Computed values

Q: What does RPBE-D3//r²SCAN+rVV10 give for CH$_{4}$ adsorbed on amorphous SiO$_{2}$ (OSiMe3: 2.1 nm⁻², OH: 2.1 nm⁻²) (molecular adsorption, coverage 0.69 nm⁻²) (remark: not checked against measurements; one small patch, and a learned potential made the glass; the surface is metastable, as it has a lower form)?
A: The adsorbate binding energy E$_{b}$ (more negative = stronger binding) is -0.23 eV.

Q: What does rev-vdW-DF2//r²SCAN+rVV10 give for Ru(EtCp)2 adsorbed on fluorinated monoclinic HfO2(-111), with 18.3 F per nm² (molecular adsorption, coverage 0.76 nm⁻²) (remark: not checked against measurements; the surface is metastable, as it has a lower form; a bond of the surface opens)?
A: The adsorbate binding energy E$_{b}$ (more negative = stronger binding) is -0.57 eV.

Task: estimate the rev-vdW-DF2//r²SCAN+rVV10 result for atomic H adsorbed on bare amorphous Al$_{2}$O$_{3}$ (coverage of 0.90 nm⁻²) (remark: not checked against measurements; a self-trapped state could be lower; the gap nearly closes, so it's sensitive to the cell and method; one small patch, and a learned potential made the glass).
Answer: adsorbate binding energy E$_{b}$ (more negative = stronger binding) -1.24 eV and E$_{ad}$ referenced to 0.5 H$_{2}$ 1.19 eV

Task: estimate the HSE06-D3//r²SCAN+rVV10 result for SiF$_{2}$ on Si(100)-(2×1) with each dimer atom capped by a single Cl (molecular adsorption, coverage 0.85 nm⁻²) (remark: not checked against measurements; at best metastable, as a reacted form is lower in r2SCAN+rVV10).
Answer: adsorbate binding energy E$_{b}$ (more negative = stronger binding) -0.25 eV